rigid-ion Morse (force field) gives monoclinic ordered Ge0.75Si0.25O2 (C2/m) (+2% uniaxial strain along [001], other dimensions held) an energy relative to the unstrained cell of 4.827 meV/atom and a uniaxial stress, positive in tension of 8.256 GPa.
r²SCAN gives In6Ga2Te7S (Amm2) (+1% uniaxial strain along [100]) an energy relative to the unstrained cell of 0.523 meV/atom and a uniaxial stress, positive in tension of 0.562 GPa.
CHGNet 0.3.0 (machine-learned potential) predicts that high tridymite (SiO2) (+1.5% shear strain between [0001] and [1-100]) has an energy relative to the unstrained cell of 0.473 meV/atom and a shear stress of 0.588 GPa.
PET-MAD-S 1.6 (machine-learned potential) predicts that tetragonal Ge2SiC (P-4m2) (+2% biaxial strain in the (001) plane) has an energy relative to the unstrained cell of 7.381 meV/atom and a mean in-plane stress, positive in tension of 3.494 GPa.
AM05 gives trigonal ordered HgS0.5Te0.5 (P3m1) (+2% biaxial strain in the (0001) plane) an energy relative to the unstrained cell of 5.599 meV/atom and a mean in-plane stress, positive in tension of 1.394 GPa.
PBE+D3 predicts that Bi2TeI (R-3m) (-1.2% biaxial strain in the (0001) plane) has an energy relative to the unstrained cell of 1.644 meV/atom and a mean in-plane stress, positive in tension of -0.590 GPa.
PET-OMAD-S (machine-learned potential) predicts that rhombohedral ordered Al0.5Ga1.5O3 (R3) (+1.6% biaxial strain in the (10-10) plane) has an energy relative to the unstrained cell of 5.648 meV/atom and a mean in-plane stress, positive in tension of 5.871 GPa.
LDA predicts that rhombohedral PbCdSeTe (R3m) (+3% uniaxial strain along [11-20]) has an energy relative to the unstrained cell of 4.404 meV/atom and a uniaxial stress, positive in tension of 1.722 GPa.
SevenNet-0 (machine-learned potential) predicts that hexagonal MnTe (P6_3/mmc) (+3.6% biaxial strain in the (0001) plane) has an energy relative to the unstrained cell of 13.26 meV/atom and a mean in-plane stress, positive in tension of 2.492 GPa.
rVV10 gives hexagonal MoSeTe (P-6m2) (-4.5% biaxial strain in the (0001) plane, other dimensions held) an energy relative to the unstrained cell of 57.13 meV/atom and a mean in-plane stress, positive in tension of -9.481 GPa.
rigid-ion Morse (force field) predicts that Zn2SnGeO6 (R3) (+1.5% biaxial strain in the (10-10) plane) has an energy relative to the unstrained cell of 5.556 meV/atom and a mean in-plane stress, positive in tension of 5.688 GPa.
GGA-PBEsol predicts that wurtzite Si0.5Ge0.5 (+1% biaxial strain in the (0001) plane) has an energy relative to the unstrained cell of 2.492 meV/atom and a mean in-plane stress, positive in tension of 1.962 GPa.
r²SCAN predicts that B1 BaTe (-1.2% uniaxial strain along [001]) has an energy relative to the unstrained cell of 1.509 meV/atom and a uniaxial stress, positive in tension of -0.916 GPa.
vdW-DF2 predicts that rock-salt LaSb (Fm-3m) (+2% biaxial strain in the (001) plane) has an energy relative to the unstrained cell of 10.20 meV/atom and a mean in-plane stress, positive in tension of 1.990 GPa.
rSCAN gives CuAu-ordered CuInSe2 (+2% biaxial strain in the (001) plane) an energy relative to the unstrained cell of 3.597 meV/atom and a mean in-plane stress, positive in tension of 1.254 GPa.
PET-OMat-S (machine-learned potential) predicts that monoclinic TaSi3C2Ge2 (Pm) (+0.8% uniaxial strain along [100]) has an energy relative to the unstrained cell of 0.651 meV/atom and a uniaxial stress, positive in tension of 1.739 GPa.
GGA-PBE gives hexagonal BaTiO3 (+2.25% shear strain between [0001] and [1-100]) an energy relative to the unstrained cell of 1.190 meV/atom and a shear stress of 1.264 GPa.
GGA-PBE predicts that tetragonal ordered Hf0.4Zr0.6O2 (I4/mmm) (+3% biaxial strain in the (001) plane, other dimensions held) (remark: doubtful) has an energy relative to the unstrained cell of 35.74 meV/atom.
MS2 predicts that cubic HfPtSi (F-43m) (+2% biaxial strain in the (110) plane) has an energy relative to the unstrained cell of 12.63 meV/atom and a mean in-plane stress, positive in tension of 5.428 GPa.
PET-OMat-S (machine-learned potential) gives hexagonal ordered Ti0.5Zr0.5N (P-6m2) (+3% biaxial strain in the (10-10) plane) an energy relative to the unstrained cell of 28.95 meV/atom and a mean in-plane stress, positive in tension of 12.79 GPa.
PET-OMAD-S (machine-learned potential) gives monoclinic La4Y2O9 (C2/m) (-0.8% biaxial strain in the (001) plane) (remark: doubtful: it relaxed to a cell whose proportions differ from the given one's by over 8%) an energy relative to the unstrained cell of 1.336 meV/atom and a mean in-plane stress, positive in tension of -1.694 GPa.
GGA-PBEsol gives monoclinic Ge2Sb2Te5 (Cm) (+2.4% uniaxial strain along [010]) an energy relative to the unstrained cell of 6.628 meV/atom and a uniaxial stress, positive in tension of 2.825 GPa.
LAK predicts that Ruddlesden-Popper Sr2TiO4 (I4/mmm) (-1% biaxial strain in the (110) plane) has an energy relative to the unstrained cell of 2.902 meV/atom and a mean in-plane stress, positive in tension of -3.002 GPa.
PET-OMAD-S (machine-learned potential) predicts that tetragonal KHF2 (I4/mcm) (+2.4% biaxial strain in the (110) plane) has an energy relative to the unstrained cell of 2.705 meV/atom and a mean in-plane stress, positive in tension of 1.314 GPa.
PBE+D3(BJ) gives 2H-WSSe (P63mc) (+3% shear strain between [1-100] and [11-20]) an energy relative to the unstrained cell of 4.763 meV/atom and a shear stress of 2.735 GPa.
GGA-PBEsol gives tetragonal Be3B2O6 (P4_2/mnm) (-3% uniaxial strain along [100], other dimensions held) an energy relative to the unstrained cell of 6.890 meV/atom and a uniaxial stress, positive in tension of -10.39 GPa.
rigid-ion Morse (force field) predicts that MgZn5O6 (Cm) (+2.4% biaxial strain in the (001) plane, other dimensions held) has an energy relative to the unstrained cell of 13.35 meV/atom and a mean in-plane stress, positive in tension of 7.169 GPa.
CHGNet 0.3.0 (machine-learned potential) gives InAs (+2.4% biaxial strain in the (111) plane, other dimensions held) an energy relative to the unstrained cell of 7.420 meV/atom and a mean in-plane stress, positive in tension of 1.638 GPa.
PET-OMat-S (machine-learned potential) gives orthorhombic FeCo2NiB4 (Amm2) (-1.2% uniaxial strain along [001]) an energy relative to the unstrained cell of 1.293 meV/atom and a uniaxial stress, positive in tension of -4.544 GPa.
rev-vdW-DF2 gives trigonal Pb2MgS2Se (P-3m1) (+1% biaxial strain in the (0001) plane) an energy relative to the unstrained cell of 1.377 meV/atom and a mean in-plane stress, positive in tension of 0.872 GPa.
GGA-PBE gives trigonal MgZn4CdO6 (P3m1) (+1.6% biaxial strain in the (0001) plane) an energy relative to the unstrained cell of 3.605 meV/atom and a mean in-plane stress, positive in tension of 2.735 GPa.
GGA-PBEsol gives wurtzite ZnSe (P6_3mc) (+2% biaxial strain in the (0001) plane) an energy relative to the unstrained cell of 6.678 meV/atom and a mean in-plane stress, positive in tension of 2.451 GPa.